First-principles data

Compound; System; Theory; Remark; Result
amorphous Al2O3 with 7.2 OH per 100 Å² of surface; inhibitor layer of benzenethiol (bound by PhSH + OH* → C6H5S* + H2O), slab cell with a surface area of 1.11 nm²; rev-vdW-DF2//r2SCAN+rVV10; "r2SCAN+rVV10 missed its lab check on layers' densities and losses; one patch of a glass that a learned potential made; the full layer is unfavourable at 200 °C and 100 Pa; the slab has a lower form"; saturation coverage (until sites run out or further molecules gain over 0.6 eV less than the first) 3.6 molecules per nm²
methylated amorphous SiO2 with 2.8 × 10¹⁴ Si-CH3/cm² and 1.4 × 10¹⁴ OH/cm² (SiOCH model); inhibitor layer of phenylphosphonic acid (bound by PhPO3H2 + OH* → PC6H6O3* + H2O), slab cell with a surface area of 1.45 nm²; rev-vdW-DF2//r2SCAN+rVV10; "r2SCAN+rVV10 missed its lab check on layers' densities and losses; another form might fill its gaps; one patch of a glass that a learned potential made; the slab may have a lower form; this layer may not form"; saturation coverage (until sites run out or further molecules gain over 0.6 eV less than the first) 0.7 molecules per nm²
pristine W(110); inhibitor layer of benzenethiol (bound by PhSH → C6H5* + S* + ½ H2), slab cell with a surface area of 1.48 nm²; optB88-vdW//r2SCAN+rVV10; "r2SCAN+rVV10 missed its lab check on layers' densities and losses; the first product reacted further; this form may be reached only by further steps"; saturation coverage (until sites run out or further molecules gain over 2.0 eV less than the first) 2.0 molecules per nm²
pristine Mo(110); inhibitor layer of hexanethiol (bound by HexSH → C6H13* + S* + ½ H2), slab cell with a surface area of 1.54 nm²; optB88-vdW//r2SCAN+rVV10; "r2SCAN+rVV10 missed its lab check on layers' densities and losses; the first product reacted further; this form may be reached only by further steps"; saturation coverage (until sites run out or further molecules gain over 1.6 eV less than the first) 3.3 molecules per nm²
amorphous Si3N4 with 4.3 NH2 and 4.3 NH per nm²; inhibitor layer of benzenethiol (bound by PhSH + NH2* → C6H5S* + NH3), 1.16 nm² cell; HSE06-D3(BJ)//r2SCAN+rVV10; "r2SCAN+rVV10 missed its lab check on layers' densities and losses; one patch of a glass that a learned potential made; the slab has a lower form; this layer may not form"; saturation coverage (until sites run out or further molecules gain over 0.6 eV less than the first) 3.4 molecules per nm²
AlN(0001) surface terminated by NH2 on three quarters of the top Al and by NH3 on the remaining quarter; inhibitor layer of butylphosphonic acid (bound by BuPO3H2 → PC4H10O3* + H*), slab cell with a surface area of 1.00 nm²; r2SCAN+rVV10; "this method missed its lab check on layers' densities and losses; the polar slab has an unscreened field; this layer may not form"; saturation coverage (until sites run out or further molecules gain over 0.5 eV less than the first) 4.0 molecules per nm²
amorphous HfO2 with 6.7 OH per 100 Å² of surface; inhibitor layer of aniline (bound by aniline + OH* → C6H6N* + H2O), slab cell with a surface area of 1.19 nm²; HSE06-D3(BJ)//r2SCAN+rVV10; "r2SCAN+rVV10 missed its lab check on layers' densities and losses; one patch of a glass that a learned potential made; the full layer is unfavourable at 200 °C and 100 Pa"; saturation coverage (until sites run out or further molecules gain over 0.6 eV less than the first) 4.2 molecules per nm²
bare Ru(0001); inhibitor layer of aniline (bound by aniline → C6H6N* + ½ H2), 1.57 nm² cell; optB88-vdW//r2SCAN+rVV10; r2SCAN+rVV10 missed its lab check on layers' densities and losses; saturation coverage (until sites run out or further molecules gain over 2.0 eV less than the first) 2.5 molecules per nm²